Calculations on the (101) surface of Hf4NiAl intermetallic (space group P4/mcc, No. 124) (6.1 Å thick) with SOGGA (remark: doubtful: it includes the strain energy of another functional's geometry) yield a surface energy of 2.1 J/m2.

With LDA, we obtain for the (11-20) surface of MgCdSSe (space group P3m1, No. 156) (6.3 Å thick) (remark: doubtful: it includes the strain energy of another functional's geometry) a surface energy of 0.6 J/m2.

With PBEsol, we obtain for the (100) surface of Cs2TlSb (space group Imm2) (9.2 Å film) a surface energy of 0.2 J/m2.

With r²SCAN, we obtain for the (110) surface of Nb5Ru intermetallic (space group P4/mmm, No. 123) (4.5 Å thick) a surface energy of 2.4 J/m2.

With r2SCAN+D3(BJ)-ATM+SOC, we obtain for the (101) surface of Zr2N2O (space group I4/mmm) (11.3 Å film) (remark: doubtful: it includes the strain energy of another functional's geometry) a surface energy of 1.2 J/m2.

Calculations on the (11-20) surface of CaLaAsSe (space group R3m, No. 160) (8.6 Å thick) with r²SCAN yield a surface energy of 1.0 J/m2.

With r²SCAN, we obtain for the (11-20) surface of ZrV3C4 (space group R-3m) (4.5 Å film) a surface energy of 3.1 J/m2.

With vdW-DF-cx, we obtain for the (100) surface of calcium scandium selenide CaScSe2 (space group P4/nmm, No. 129) (6.0 Å thick) (remark: doubtful: it includes the strain energy of another functional's geometry) a surface energy of 1.1 J/m2.

Calculations on the (010) surface of GeSi3C3Sn (space group Amm2) (13.8 Å film) with HISS (remark: doubtful: it includes the strain energy of another functional's geometry) yield a surface energy of 1.8 J/m2.

Calculations on the (100) surface of Ti2WB2 (space group P4/mbm) (9.0 Å film) with TM (remark: doubtful: it includes the strain energy of another functional's geometry) yield a surface energy of 3.9 J/m2.

With PBEsol, we obtain for the (110) surface of Mg2STe (space group I-42d, No. 122) (10.7 Å thick) a surface energy of 0.5 J/m2.

With r2SCAN+SOC, we obtain for the (11-20) surface of La2Pd2SiAs (space group P-6m2, No. 187) (10.7 Å thick) (remark: doubtful: it includes the strain energy of another functional's geometry) a surface energy of 1.3 J/m2.

With r2SCAN+D3(BJ)-ATM, we obtain for the (100) surface of Cd3Zn2Te5 (space group I-4m2) (4.5 Å film) (remark: doubtful: it includes the strain energy of another functional's geometry) a surface energy of 0.3 J/m2.

Calculations on the (100) surface of Ru4NiSi5 (space group C2/m) (5.9 Å film) with LDA (remark: doubtful: it includes the strain energy of another functional's geometry) yield a surface energy of 2.0 J/m2.

With PBEsol, we obtain for the (100) surface of AcHO2 (space group P21/m, No. 11) (17.3 Å thick) a surface energy of 0.5 J/m2.

With PBEsol, we obtain for the (100) surface of SrMg2PtIn intermetallic (space group I4mm, No. 107) (6.6 Å thick) a surface energy of 0.9 J/m2.

Calculations on the (010) surface of strontium tin sulfide SrSnS2 (space group P21/m, No. 11) (8.3 Å thick) with PBEsol+D3(BJ) (remark: doubtful: it includes the strain energy of another functional's geometry) yield a surface energy of 0.9 J/m2.

Calculations on the (110) surface of titanium rhodium arsenide TiRhAs (space group F-43m, No. 216) (4.1 Å thick) with r²SCAN yield a surface energy of 1.8 J/m2.

With TM, we obtain for the (110) surface of TiNbWAl intermetallic (space group P4mm, No. 99) (9.2 Å thick) (remark: doubtful: it includes the strain energy of another functional's geometry) a surface energy of 2.7 J/m2.

Calculations on the (010) surface of TaW2Mo4 (space group Cm) (4.7 Å film) with r²SCAN yield a surface energy of 3.8 J/m2.

With PET-MAD-S 1.6+D3(BJ) (machine-learned potential), we obtain for the (11-20) surface of potassium zinc phosphide KZnP (space group P63/mmc, No. 194) (4.0 Å thick) a surface energy of 0.7 J/m2.

With MACE-MPA-0 (machine-learned potential), we obtain for the (311) surface of Pt3Al intermetallic (space group Pm-3m, No. 221) (3.5 Å thick) (remark: doubtful: the cells may differ in a second way, such as a distortion that only some of them made, so their differences needn't come from the stated change) a surface energy of 1.9 J/m2.

Calculations on the (100) surface of UCuSb2 (space group P4/nmm) (6.4 Å film) with PBEsol yield a surface energy of 1.2 J/m2.

Calculations on the (10-10) surface of Sc2FeCo3 intermetallic (space group P63/mmc, No. 194) (8.4 Å thick) with PET-OMat-S (machine-learned potential) yield a surface energy of 1.8 J/m2.